Formula	Functional	Remark	Result
CH on HgI2	r2SCAN+rVV10 with HSE06 band edges	this method failed a lab check: barrier for holes	valence-band offset (HgI2 minus CH) -1.09 eV
TiNBr/WSSe van der Waals heterostructure	r2SCAN+rVV10 with HSE06 band edges	unreliable, as it has next to no gap; this method failed a lab check: barrier for holes	valence-band offset (WSSe minus TiNBr) 1.38 eV